Computed values

Q: What does DFT-r2SCAN give for Co5Ni2Ga (Amm2)?
A: The DOS at EF is 0.84 per eV per atom.

Q: What does DFT-r2SCAN give for Sn4Ni8MgSr (I422, No. 97)?
A: The volume-normalized absorption cross section of a small nanosphere in water (400–700 nm) is 21 μm²/μm³ and the volume-normalized absorption cross section of a small nanosphere in water (700–1350 nm) is 7.2 μm²/μm³.

Task: estimate the DFT-r2SCAN result for V3CoNi2 (P4/mmm).
Answer: stiffness coefficient c11 358 GPa, stiffness coefficient c12 94.4 GPa, stiffness coefficient c13 152 GPa, stiffness coefficient c33 354 GPa, stiffness coefficient c44 132 GPa and stiffness coefficient c66 17.8 GPa

Q: What does DFT-r2SCAN give for tin niobate (R3m, No. 160)?
A: The mean net atomic charge of Sn from Bader analysis is 1.49 e, the mean net atomic charge of Nb from Bader analysis is 2.87 e and the mean net atomic charge of O from Bader analysis is -1.21 e.

Q: What does r2SCAN+U+rVV10 give for TiInNaCl6 (P312, No. 149)?
A: The Bader volume averaged over Na sites is 8.9 Å³, the Bader volume averaged over In sites is 28.9 Å³, the Bader volume averaged over Ti sites is 8.3 Å³ and the Bader volume averaged over Cl sites is 32.2 Å³.

Q: What does DFT-r2SCAN give for AlCu4Ce (Cmmm, No. 65)?
A: The maximum ρλ over the transport axes is 16.4 ×10⁻¹⁶ Ω m².

Task: estimate the DFT-r2SCAN result for Zn10Cu6Ir (P-31m, No. 162).
Answer: volume 13.2 A^3/atom

Task: estimate the DFT-HSE06 result for Ti2MgCaO6 (C2/c, No. 15).
Answer: calculated electronic band gap 5.79 eV